DFT results

Calculations on Ti2W2Co2CuAg [Pm, monoclinic] (superlattice with 1/1 periodicity) with BEEF-vdW (remark: doubtful: it includes the strain energy of another functional's geometry) yield a formation energy from the elements of 0.2 eV atom⁻¹.
With HSE06, we obtain for LaNbO4 [Cmc2_1, orthorhombic] a formation energy from the elements of -3.3 eV atom⁻¹.
Calculations on Sc2NiPd [P4/mmm, tetragonal] (superlattice with 1/1 periodicity) with HSE06 (remark: doubtful: it includes the strain energy of another functional's geometry) yield a formation energy from the elements of -0.8 eV atom⁻¹.
With PBEsol, we obtain for Pt6AgAu [P4/mmm] (2 + 2 superlattice) a formation energy from the elements of 0.0 eV atom⁻¹.
Calculations on Mg4CoCu3 [P4/mmm, tetragonal] with LDA yield a formation energy from the elements of 0.0 eV atom⁻¹.
With LDA, we obtain for Hf4Co2NiPd [Pmm2, orthorhombic] (superlattice with 2/2 periodicity) (remark: doubtful: it includes the strain energy of another functional's geometry) a formation energy from the elements of -0.5 eV atom⁻¹.
Calculations on CoNi [P4/nmm, tetragonal] with RPA@PBEsol (remark: doubtful: it includes the strain energy of another functional's geometry) yield a formation energy from the elements of 0.0 eV atom⁻¹.
Calculations on LaBrClI [P-1, triclinic] (superlattice with 2/2 periodicity) with SCAN+rVV10 (remark: doubtful: it includes the strain energy of another functional's geometry) yield a formation energy from the elements of -2.4 eV atom⁻¹.